Computed values

PbTeO4 in C2/c, no. 15 was studied in r²SCAN, where its pressure coefficient of the band gap dE_g/dP equals 28.5 meV/GPa, its theoretical dE_g/d ln V equals -2.67 eV, its theoretical derivative of the smallest direct gap with respect to ln V equals -3.01 eV and its modulus of hydrostatic compression equals 93.8 GPa.
Within r²SCAN+rVV10, C6H11N3O3 in P2_1, no. 4 is found to have a pressure coefficient of the band gap dE_g/dP of -77.1 meV/GPa, a theoretical dE_g/d ln V of 1.19 eV, a theoretical derivative of the smallest direct gap with respect to ln V of 1.21 eV and a modulus of hydrostatic compression of 15.4 GPa.
ordered Mg0.25Zn0.75O in Pmn2_1, no. 31 was studied in r²SCAN, where its pressure coefficient of the band gap dE_g/dP equals 16.7 meV/GPa, its theoretical dE_g/d ln V equals -2.38 eV, its theoretical derivative of the smallest direct gap with respect to ln V equals -2.38 eV and its modulus of hydrostatic compression equals 143 GPa.
Within r²SCAN+rVV10, MnH2C6O4S in C2/c, no. 15 is found to have a pressure coefficient of the band gap dE_g/dP of -117 meV/GPa, a theoretical dE_g/d ln V of 2.53 eV, a theoretical derivative of the smallest direct gap with respect to ln V of 2.54 eV, a volume scaling exponent of the magnetic moment of 0.01 and a modulus of hydrostatic compression of 21.6 GPa.
Within r²SCAN, Ti2Fe3As2 in R3m, no. 160 is found to have a pressure coefficient of the band gap dE_g/dP of 6.9 meV/GPa, a theoretical dE_g/d ln V of -1.41 eV, a theoretical derivative of the smallest direct gap with respect to ln V of -1.37 eV and a modulus of hydrostatic compression of 206 GPa.
Within r²SCAN+rVV10, AuAsSe in Pca2_1, no. 29 is found to have a pressure coefficient of the band gap dE_g/dP of -157 meV/GPa, a theoretical dE_g/d ln V of 5.30 eV, a theoretical derivative of the smallest direct gap with respect to ln V of 3.57 eV and a modulus of hydrostatic compression of 33.8 GPa.
ordered Ge0.1875Si0.8125 in P1, no. 1 was studied in r²SCAN, where its pressure coefficient of the band gap dE_g/dP equals -17.5 meV/GPa, its theoretical dE_g/d ln V equals 1.62 eV, its theoretical derivative of the smallest direct gap with respect to ln V equals 1.71 eV and its modulus of hydrostatic compression equals 92.4 GPa.
Within r²SCAN+rVV10, CdGaSbSe in R3m, no. 160 is found to have a pressure coefficient of the band gap dE_g/dP of 78.3 meV/GPa, a theoretical dE_g/d ln V of -4.26 eV, a theoretical derivative of the smallest direct gap with respect to ln V of -4.26 eV and a modulus of hydrostatic compression of 54.4 GPa.
Within r²SCAN+rVV10, Cs2Li2TiSe4 in C222, no. 21 is found to have a pressure coefficient of the band gap dE_g/dP of -57.1 meV/GPa, a theoretical dE_g/d ln V of 1.14 eV, a theoretical derivative of the smallest direct gap with respect to ln V of 0.81 eV and a modulus of hydrostatic compression of 19.9 GPa.
Within r²SCAN, ThHfFe2H6 in R-3m, no. 166 is found to have a pressure coefficient of the band gap dE_g/dP of 1.7 meV/GPa, a theoretical dE_g/d ln V of -0.24 eV, a theoretical derivative of the smallest direct gap with respect to ln V of -0.32 eV and a modulus of hydrostatic compression of 144 GPa.
Within r²SCAN+U, MgFeP2O7 in P-1, no. 2 is found to have a pressure coefficient of the band gap dE_g/dP of -9.3 meV/GPa, a theoretical dE_g/d ln V of 1.00 eV, a theoretical derivative of the smallest direct gap with respect to ln V of 0.99 eV, a volume scaling exponent of the magnetic moment of 0.01 and a modulus of hydrostatic compression of 107 GPa.
SO2Cl2 in Fdd2 was studied in r²SCAN+rVV10, where its pressure coefficient of the band gap dE_g/dP equals -0.5 meV/GPa, its theoretical dE_g/d ln V equals 0.01 eV, its theoretical derivative of the smallest direct gap with respect to ln V equals 0.00 eV and its modulus of hydrostatic compression equals 10.4 GPa.
Ba4OF6 in P4_2/nmc, no. 137 was studied in r²SCAN, where its pressure coefficient of the band gap dE_g/dP equals 46.5 meV/GPa, its theoretical dE_g/d ln V equals -2.64 eV, its theoretical derivative of the smallest direct gap with respect to ln V equals -2.63 eV and its modulus of hydrostatic compression equals 56.7 GPa.
double perovskite Ba2ErSbO6 was studied in r²SCAN (remark: 4f levels left out), where its pressure coefficient of the band gap dE_g/dP equals 79.7 meV/GPa, its theoretical dE_g/d ln V equals -11.9 eV, its theoretical derivative of the smallest direct gap with respect to ln V equals -11.9 eV and its modulus of hydrostatic compression equals 149 GPa.
Within r²SCAN+U, Mg2SnVO6 in P1 is found to have a pressure coefficient of the band gap dE_g/dP of -7.1 meV/GPa, a theoretical dE_g/d ln V of 1.28 eV, a theoretical derivative of the smallest direct gap with respect to ln V of 1.33 eV, a volume scaling exponent of the magnetic moment of 0.44 and a modulus of hydrostatic compression of 180 GPa.
ScIn2CrO6 in R3 was studied in r²SCAN+U, where its pressure coefficient of the band gap dE_g/dP equals 3.7 meV/GPa, its theoretical dE_g/d ln V equals -0.69 eV, its theoretical derivative of the smallest direct gap with respect to ln V equals -1.01 eV, its volume scaling exponent of the magnetic moment equals 0.19 and its modulus of hydrostatic compression equals 186 GPa.
CrVW2O8 in Cmmm, no. 65 was studied in r²SCAN+U, where its pressure coefficient of the band gap dE_g/dP equals -13.8 meV/GPa, its theoretical dE_g/d ln V equals 3.32 eV, its theoretical derivative of the smallest direct gap with respect to ln V equals 3.33 eV, its volume scaling exponent of the magnetic moment equals 0.20 and its modulus of hydrostatic compression equals 240 GPa.
As measured, CaSO4 (anhydrite, Cmcm) has a bulk modulus of 56.1 GPa. γ-CaSO4 in P6_422, no. 181 was studied in r²SCAN, where its pressure coefficient of the band gap dE_g/dP equals 62.2 meV/GPa, its theoretical dE_g/d ln V equals -4.07 eV, its theoretical derivative of the smallest direct gap with respect to ln V equals -4.07 eV and its modulus of hydrostatic compression equals 65.5 GPa.
Within r²SCAN, KErO2 in R-3m, no. 166 (remark: 4f levels left out) is found to have a pressure coefficient of the band gap dE_g/dP of 0.9 meV/GPa, a theoretical dE_g/d ln V of -0.08 eV and a modulus of hydrostatic compression of 92.9 GPa.
Within r²SCAN, NaHf2(AsO4)3 in R-3c is found to have a pressure coefficient of the band gap dE_g/dP of 46.4 meV/GPa, a theoretical dE_g/d ln V of -3.86 eV, a theoretical derivative of the smallest direct gap with respect to ln V of -3.86 eV and a modulus of hydrostatic compression of 83.2 GPa.
Mg3Hf2TiN6 in C2/m was studied in r²SCAN, where its pressure coefficient of the band gap dE_g/dP equals -4.7 meV/GPa, its theoretical dE_g/d ln V equals 0.95 eV, its theoretical derivative of the smallest direct gap with respect to ln V equals 0.07 eV and its modulus of hydrostatic compression equals 200 GPa.
Within r²SCAN, Ti3O3N2 in Cmcm is found to have a pressure coefficient of the band gap dE_g/dP of 2.8 meV/GPa, a theoretical dE_g/d ln V of -0.55 eV, a theoretical derivative of the smallest direct gap with respect to ln V of -0.86 eV and a modulus of hydrostatic compression of 195 GPa.
Within r²SCAN+U, Zn2Mn3O8 in C2/m, no. 12 is found to have a pressure coefficient of the band gap dE_g/dP of 21.1 meV/GPa, a theoretical dE_g/d ln V of -3.41 eV, a theoretical derivative of the smallest direct gap with respect to ln V of -3.37 eV, a volume scaling exponent of the magnetic moment of 0.44 and a modulus of hydrostatic compression of 161 GPa.
Within r²SCAN, AgVF6 in C2/m is found to have a pressure coefficient of the band gap dE_g/dP of -30.8 meV/GPa, a theoretical dE_g/d ln V of 0.18 eV, a theoretical derivative of the smallest direct gap with respect to ln V of 0.18 eV and a modulus of hydrostatic compression of 5.8 GPa.
Ge3O4 in P4_2/mbc, no. 135 was studied in r²SCAN, where its pressure coefficient of the band gap dE_g/dP equals 27.0 meV/GPa, its theoretical dE_g/d ln V equals -2.32 eV, its theoretical derivative of the smallest direct gap with respect to ln V equals -2.85 eV and its modulus of hydrostatic compression equals 86.0 GPa.
Sr8Cr3RuO16 in I422 was studied in r²SCAN+U, where its pressure coefficient of the band gap dE_g/dP equals -13.1 meV/GPa, its theoretical dE_g/d ln V equals 1.78 eV, its volume scaling exponent of the magnetic moment equals 0.50 and its modulus of hydrostatic compression equals 136 GPa.
Ag2OF3 in P-1, no. 2 was studied in r²SCAN+rVV10, where its pressure coefficient of the band gap dE_g/dP equals -44.7 meV/GPa, its theoretical dE_g/d ln V equals 1.92 eV, its theoretical derivative of the smallest direct gap with respect to ln V equals 1.69 eV, its volume scaling exponent of the magnetic moment equals 0.37 and its modulus of hydrostatic compression equals 43.0 GPa.
half-Heusler HfPtGe was studied in r²SCAN, where its pressure coefficient of the band gap dE_g/dP equals 11.1 meV/GPa, its theoretical dE_g/d ln V equals -1.83 eV, its theoretical derivative of the smallest direct gap with respect to ln V equals -9.16 eV and its modulus of hydrostatic compression equals 164 GPa.
SrMn2Sb2 in P-3m1, no. 164 was studied in r²SCAN+rVV10, where its pressure coefficient of the band gap dE_g/dP equals -48.6 meV/GPa, its theoretical dE_g/d ln V equals 2.25 eV, its theoretical derivative of the smallest direct gap with respect to ln V equals 1.84 eV, its volume scaling exponent of the magnetic moment equals 0.21 and its modulus of hydrostatic compression equals 46.3 GPa.
Within r²SCAN, Ba4PdTaO8 in Cmmm, no. 65 is found to have a pressure coefficient of the band gap dE_g/dP of -9.0 meV/GPa, a theoretical dE_g/d ln V of 1.01 eV, a theoretical derivative of the smallest direct gap with respect to ln V of 0.92 eV, a volume scaling exponent of the magnetic moment of 0.30 and a modulus of hydrostatic compression of 112 GPa.
Rb2WSe4 in Pnma, no. 62 was studied in r²SCAN+rVV10, where its pressure coefficient of the band gap dE_g/dP equals -80.2 meV/GPa, its theoretical dE_g/d ln V equals 1.40 eV, its theoretical derivative of the smallest direct gap with respect to ln V equals 1.40 eV and its modulus of hydrostatic compression equals 17.5 GPa.
Within r²SCAN, NbP3O9 in Cc, no. 9 is found to have a pressure coefficient of the band gap dE_g/dP of 22.9 meV/GPa, a theoretical dE_g/d ln V of -0.97 eV, a theoretical derivative of the smallest direct gap with respect to ln V of -1.07 eV, a volume scaling exponent of the magnetic moment of 0.09 and a modulus of hydrostatic compression of 42.4 GPa.